First-principles data

Task: estimate the HSE06 result for CuIrSnSe4 (Imma, No. 74).
Answer: calculated smallest direct gap 0.946 eV

Q: What does DD-RSH-CAM give for Si2PN3 (P21, No. 4)?
A: The calculated smallest direct gap is 3.638 eV and the median energy of the optical transitions is 7.803 eV.

Task: estimate the HSE06 result for tetragonal zirconium(IV) oxide (under +0.75% shear between [001] and [110]).
Answer: calculated smallest direct gap 5.833 eV, energy relative to the unstrained cell 0.059 meV/atom and shear stress 0.226 GPa
In the lab, ZrO2 (tetragonal, P42/nmc) shows a smallest direct gap of 5.87 eV (film, nanostructure, 5 nm layers in Al2O3 nanolaminate, Al2O3 absorption subtracted, optical transmission and reflection).

Q: What does HSE06+D3(BJ) give for WMo2S3Se3 (Cm)?
A: The calculated smallest direct gap is 1.910 eV and the hole mass (harmonic mean over directions) is 0.643 m_e.

Q: What does HSE06+D3 give for C2H6Zn (P21/c, No. 14) (pressure: 2 GPa)?
A: The calculated smallest direct gap is 5.556 eV and the hole mass (harmonic mean over directions) is 1.467 m_e.

Q: What does HSE06 give for SnGe4Si7 (P3m1, No. 156) (biaxially strained by +1.5% in the (0001) plane)?
A: The calculated smallest direct gap is 0.552 eV.

Q: What does LDA give for Sn2BiSbS5 (Cmc21, No. 36) (fixed Sn2BiSbSe5 cell)?
A: The calculated smallest direct gap is 0.581 eV.

Q: What does r2SCAN0 give for kesterite-type copper zinc tin sulphide (pressure: 16 GPa)?
A: The calculated smallest direct gap is 2.803 eV.

Task: estimate the r2SCAN+D3(BJ)-ATM result for hexachlorobenzene (perchlorobenzene).
Answer: calculated smallest direct gap 3.454 eV

Q: What does PBE0 give for InGa3PSb3 (Amm2) (-1.5% biaxial strain in the (100) plane)?
A: The calculated smallest direct gap is 1.286 eV and the median energy of the optical transitions is 4.753 eV.

Task: estimate the DSH result for SnZrBr6 (C2/m, No. 12).
Answer: calculated smallest direct gap 3.352 eV

Q: What does GW (G0W0 from HSE06) give for PtGe2O4 (P21/c, No. 14)?
A: The calculated smallest direct gap is 2.468 eV and the median energy of the optical transitions is 7.815 eV.